DFT results

formula & case & theory & remark & overall activation barrier including product desorption (maximum energy increase from any state to a subsequent one) [eV] \\
\hline
bare tetragonal SrTiO3(001), TiO2-ended & etch step *Ti + *OH + HBr(g) → *Ti-Br + H2O(g) (HBr turning OH into H2O, with its Br going to Ti; once the site has reacted with 1 HBr), 1.21 nm² cell & r²SCAN+rVV10 & not checked against measurements; a barrierless path may exist; a higher saddle may lie on the way; the reference surface relaxed to a lower form & 0.81 \\